First-principles data

formula	space group	case	functional	remark	result	measured
TiNi<sub>7</sub>BeGa<sub>3</sub>	P2/m	-	DFT-r2SCAN	-	density 8.24 g/cm3; energy above the convex hull of competing phases 105 meV atom⁻¹; cohesive energy 4.46 eV/atom; electronic density of states at the Fermi level N(E<sub>F</sub>) 0.69 per eV per atom	-
Na<sub>2</sub>Li<sub>2</sub>BaBi<sub>2</sub>	R-3m	-	HSE06+D3	-	calculated minimum vertical gap between the valence and conduction bands 1.14 eV; density 5.39 g/cm3; energy above the convex hull of competing phases 30 meV atom⁻¹	-
RbKAuSb	Pmmn	-	r2SCAN+rVV10	-	calculated Kane energy E<sub>P</sub> of the lowest direct interband transition 0.35 eV	-
ThPaSbTe	P4/nmm	-	DFT-r2SCAN	-	density 10.57 g/cm3; energy above the convex hull of competing phases 96 meV atom⁻¹; cohesive energy 5.19 eV/atom; electronic density of states at the Fermi level N(E<sub>F</sub>) 0.58 per eV per atom	-
Lu<sub>5</sub>TiPt<sub>6</sub>	Amm2	-	DFT-r2SCAN	-	volume per atom 19.9 Å³/atom	-
BiScAlTe<sub>3</sub>	R-3m	-	r2SCAN+D4	-	density 5.52 g/cm3	-
LuBiTe<sub>3</sub>(010) slab	Fddd	-	DFT-r2SCAN	-	specific surface energy 0.23 J/m2	-
Mn<sub>6</sub>Co<sub>5</sub>Ge(001) slab	Cmmm	-	DFT-r2SCAN	-	specific surface energy 1.92 J/m2	-
Zn<sub>3</sub>NiTi<sub>2</sub>O<sub>9</sub>	P3c1	-	DFT-r2SCAN	-	magnetization M 0.00 μB per atom	-
NiCuSi<sub>4</sub>	P4/mmm	-	DFT-PBEsol	-	K<sub>0</sub> 136 GPa	-
ScCuAl<sub>4</sub>(118) slab	I4/mmm	-	DFT-r2SCAN	-	work function Φ 4.16 eV	-
Mg<sub>2</sub>MnNb<sub>2</sub>O<sub>8</sub>	C2/c	-	r2SCAN+U	-	magnetization M 0.00 μB per atom	-
Ga<sub>2</sub>MoO<sub>6</sub>	P4<sub>2</sub>/mnm	-	DFT-r2SCAN	-	κ<sub>L</sub> along the highest-κ direction at 300 K (r2SCAN, BTE) 5.03 W m⁻¹ K⁻¹	-
2H-CuScO2	P63/mmc	-	r2SCAN+rVV10	-	density 4.63 g/cm3; energy above the convex hull of competing phases 24 meV atom⁻¹; cohesive energy 6.13 eV/atom	-
BeGeP<sub>2</sub>	Pmma	-	Boltzmann equation in r2SCAN	without scattering by electrons	κ<sub>L</sub>,max/κ<sub>L</sub>,min at 300 K (r2SCAN, BTE) 2.48; smallest principal value of the lattice thermal conductivity tensor at 300 K from the Boltzmann transport equation with r²SCAN 25.99 W m⁻¹ K⁻¹; lattice thermal conductivity (κ<sub>xx</sub> + κ<sub>yy</sub> + κ<sub>zz</sub>)/3 at 300 K in r2SCAN 50.8 W m⁻¹ K⁻¹	-
Ca<sub>2</sub>Mg<sub>3</sub>ZnP<sub>4</sub>	P-3m1	-	r2SCANh	-	magnetization M 0.00 μB per atom	-
c-boron arsenide	-	-	HISS	-	band gap calculated with HISS 2.15 eV; calculated HISS minimum direct gap minus fundamental gap 2.40 eV	band gap = 1.82 eV (zincblende)
La<sub>8</sub>NiRh<sub>5</sub>	I-4	-	DFT-r2SCAN	-	magnetization M 0.00 μB per atom	-
barium cuprate (BaCuO<sub>2</sub>)	P3<sub>1</sub>21	-	r2SCAN+U	-	calculated Kane energy E<sub>P</sub> of the lowest direct interband transition 0.37 eV; calculated optical absorption edge minus bandgap 0.19 eV; birefringence at 589 nm 0.095; index of refraction n for 589 nm light 2.17	-
In<sub>4</sub>Sb<sub>3</sub>	R-3m	-	rev-vdW-DF2	-	magnetization M 0.00 μB per atom	-
Ag2Cr3Hf4Si3O24	Pnc2	-	DFT-r2SCAN	-	density 4.68 g/cm3; energy above the convex hull of competing phases 56 meV atom⁻¹; cohesive energy 6.03 eV/atom	-
TlCuHfTe<sub>3</sub>	P2<sub>1</sub>/m	temperature: 600, bands: hse06, carriers: electrons, doping: 19	perturbation theory (r2SCAN)	-	electronic relative permittivity ε<sub>el</sub> provided to AMSET 13.0	-
Na6Cu3Ti2SnO12	C2/m	-	r2SCANh	-	bandgap calculated with spin–orbit coupling (SOC) 2.81 eV; density 4.72 g/cm3; energy above the convex hull of competing phases 43 meV atom⁻¹	-
VW<sub>2</sub>B<sub>6</sub>	R-3m	-	r2SCAN+rVV10, with independent particles	-	imaginary refractive index k of the film at 248 nm 1.91; film refractive index at 248 nm 2.61	-